DFT results

HLE17 predicts that rhombohedral Al₂Ga₄InAs₇ [R3m] has a calculated widest gap near the Fermi level of 0.369 eV and a calculated gap between filled and empty levels of 0.369 eV. HISS gives the (100) facet of orthorhombic GaAgSc [Immm] (thickness t = 6.7 Å) (remark: doubtful: it includes the strain energy of another functional's geometry) a surface energy of 1.49 J/m2.